First-principles data

Compound & Space group & Case & Theory & Remark & Result \\
\hline
HfZrTiTe$_{6}$ & Cm & -1% [010] uniaxial strain & v2-sregTM & - & D(E) averaged from about 0.2 eV below to about 0.2 eV above E$_{F}$ 0.315 states/eV per atom \\
YCu$_{4}$Al$_{2}$ & I4/mmm & -1.2% (001) biaxial strain & r2SCAN & - & D(E) averaged from about 0.2 eV below to about 0.2 eV above E$_{F}$ 0.356 states/eV per atom; energy difference ΔE with respect to the unstrained lattice 4.160 meV per atom; average in-plane stress (σ$_{xx}$ + σ$_{yy}$)/2 (tensile > 0) -3.688 GPa \\
Co$_{2}$Al$_{3}$ & P6$_{3}$/mmc & at a pressure of 6 GPa & LAK & - & D(E) averaged from about 0.2 eV below to about 0.2 eV above E$_{F}$ 0.708 states/eV per atom \\
Sn$_{4}$CSi$_{3}$ & Amm2 & - & TPSS & - & D(E) averaged from about 0.2 eV below to about 0.2 eV above E$_{F}$ 0.101 states/eV per atom \\
Sc$_{4}$Au$_{3}$Cu & P4/mmm & - & LDA & - & D(E) averaged from about 0.2 eV below to about 0.2 eV above E$_{F}$ 0.797 states/eV per atom \\
CsWSO$_{6}$ & P312 & - & mBEEF & - & D(E) averaged from about 0.2 eV below to about 0.2 eV above E$_{F}$ 0.229 states/eV per atom \\
Cr$_{6}$InSi & Pm-3 & +2% equibiaxial strain in (001), other strain components zero & PBEsol & - & D(E) averaged from about 0.2 eV below to about 0.2 eV above E$_{F}$ 0.650 states/eV per atom; energy difference ΔE with respect to the unstrained lattice 14.51 meV per atom; average in-plane stress (σ$_{xx}$ + σ$_{yy}$)/2 (tensile > 0) 9.075 GPa \\
Cu$_{2}$In$_{2}$SnSb & R3m & - & r²SCAN+rVV10 & doubtful & D(E) averaged from about 0.2 eV below to about 0.2 eV above E$_{F}$ 0.307 states/eV per atom \\
Fe3Pd & P2/m & - & LDA (VWN) & - & D(E) averaged from about 0.2 eV below to about 0.2 eV above E$_{F}$ 0.856 states/eV per atom; average Fermi velocity 3.155 10⁵ m/s; spin polarisation of the electronic states near the Fermi level -46.62 %; largest local magnetic moment (spin contribution) 2.648 μ_B \\
Ca$_{8}$Ir & Fm-3m & - & r2SCAN & doubtful & D(E) averaged from about 0.2 eV below to about 0.2 eV above E$_{F}$ 0.691 states/eV per atom \\
TiPt$_{7}$ & I4/mmm & +1% (001) biaxial strain & LDA & - & D(E) averaged from about 0.2 eV below to about 0.2 eV above E$_{F}$ 0.942 states/eV per atom \\
Hf3Pd2Pb3 & P-62m & - & TM & - & D(E) averaged from about 0.2 eV below to about 0.2 eV above E$_{F}$ 0.605 states/eV per atom \\
WPd$_{6}$Ga & P4/mmm & +2% (100) biaxial strain & LDA (VWN) & - & D(E) averaged from about 0.2 eV below to about 0.2 eV above E$_{F}$ 0.716 states/eV per atom \\
Nb$_{3}$Si$_{2}$ & P4/mbm & at a pressure of 15 GPa & LDA & doubtful: the average over energy may be far from the value at the Fermi level itself, and can even change the other way & D(E) averaged from about 0.2 eV below to about 0.2 eV above E$_{F}$ 0.683 states/eV per atom \\
NpMn$_{2}$Ge$_{2}$ & I4/mmm & - & PBEsol & not the ground state & D(E) averaged from about 0.2 eV below to about 0.2 eV above E$_{F}$ 1.914 states/eV per atom; spin polarisation of the electronic states near the Fermi level 75.97 %; largest local magnetic moment (spin contribution) 3.302 μ_B \\
Ca2Pt2Zn & Immm & - & HSE06 & - & D(E) averaged from about 0.2 eV below to about 0.2 eV above E$_{F}$ 0.325 states/eV per atom \\
BaCrS$_{2}$ & P4/nmm & - & mBEEF & - & D(E) averaged from about 0.2 eV below to about 0.2 eV above E$_{F}$ 0.140 states/eV per atom; spin polarisation of the electronic states near the Fermi level 97.96 %; largest local magnetic moment (spin contribution) 3.660 μ_B \\
ZrTi$_{5}$AlAs$_{2}$ & Amm2 & - & PBEsol & - & D(E) averaged from about 0.2 eV below to about 0.2 eV above E$_{F}$ 0.447 states/eV per atom \\
Ir4AgCu & Amm2 & -1.2% uniaxial strain along [010] & HISS+SOC & - & D(E) averaged from about 0.2 eV below to about 0.2 eV above E$_{F}$ 0.549 states/eV per atom \\
Co$_{6}$CuAu & P2/m & - & r2SCAN & - & D(E) averaged from about 0.2 eV below to about 0.2 eV above E$_{F}$ 0.752 states/eV per atom; spin polarisation of the electronic states near the Fermi level -67.72 %; largest local magnetic moment (spin contribution) 1.934 μ_B \\
Cu$_{2}$PbS$_{2}$Te & Imm2 & at a pressure of 0.5 GPa & r2SCAN & doubtful: it relaxed to a cell whose proportions differ from the given one's by over 8% & D(E) averaged from about 0.2 eV below to about 0.2 eV above E$_{F}$ 0.760 states/eV per atom \\
MgVN$_{2}$ & P6$_{3}$/mmc & - & PBEsol & - & D(E) averaged from about 0.2 eV below to about 0.2 eV above E$_{F}$ 0.401 states/eV per atom; spin polarisation of the electronic states near the Fermi level -33.99 %; largest local magnetic moment (spin contribution) 0.450 μ_B \\
Sr$_{4}$IrAg$_{3}$ & R-3m & - & WC & - & D(E) averaged from about 0.2 eV below to about 0.2 eV above E$_{F}$ 0.525 states/eV per atom \\
TiCr$_{3}$C$_{2}$N$_{2}$ & C2/m & keeping the HfCr$_{3}$C$_{2}$N$_{2}$ lattice & HSE06 & - & D(E) averaged from about 0.2 eV below to about 0.2 eV above E$_{F}$ 0.157 states/eV per atom \\
Ni$_{3}$Au & Pm-3m & - & WC & - & D(E) averaged from about 0.2 eV below to about 0.2 eV above E$_{F}$ 1.659 states/eV per atom; average Fermi velocity 2.228 10⁵ m/s; spin polarisation of the electronic states near the Fermi level -76.81 %; largest local magnetic moment (spin contribution) 0.544 μ_B \\
Hf$_{3}$Ni$_{3}$Ge$_{2}$Si & P-62m & +2.4% (10-10) biaxial strain & vdW-DF-cx & - & D(E) averaged from about 0.2 eV below to about 0.2 eV above E$_{F}$ 0.513 states/eV per atom \\
Ba$_{2}$IrAu & R3m & - & r2SCAN & doubtful: the average over energy may be far from the value at the Fermi level itself, and can even change the other way & D(E) averaged from about 0.2 eV below to about 0.2 eV above E$_{F}$ 0.664 states/eV per atom \\
Lu$_{2}$ScInN & P4/mmm & - & PBEsol & - & D(E) averaged from about 0.2 eV below to about 0.2 eV above E$_{F}$ 0.406 states/eV per atom; G$_{Hill}$ 81.56 GPa; polycrystalline Young's modulus (Hill) 195.3 GPa; C$_{11}$ 228.2 GPa; C$_{12}$ 42.21 GPa; C$_{13}$ 53.54 GPa \\
TiTaS$_{2}$Te$_{2}$ & P3m1 & - & vdW-DF2 & - & D(E) averaged from about 0.2 eV below to about 0.2 eV above E$_{F}$ 0.770 states/eV per atom \\
ZrNbSe$_{2}$Te$_{2}$ & P3m1 & - & HISS & - & D(E) averaged from about 0.2 eV below to about 0.2 eV above E$_{F}$ 0.434 states/eV per atom \\
rocksalt HgS & - & - & r2SCAN & - & D(E) averaged from about 0.2 eV below to about 0.2 eV above E$_{F}$ 0.439 states/eV per atom; average Fermi velocity 5.204 10⁵ m/s; energy difference ΔE with respect to the P3m1 phase 148.7 meV per atom \\
Hf$_{5}$Pd & Cmmm & -0.5% [100] uniaxial strain & r2SCAN & - & D(E) averaged from about 0.2 eV below to about 0.2 eV above E$_{F}$ 1.073 states/eV per atom; energy difference ΔE with respect to the unstrained lattice 0.181 meV per atom; uniaxial stress (tension positive) -0.660 GPa \\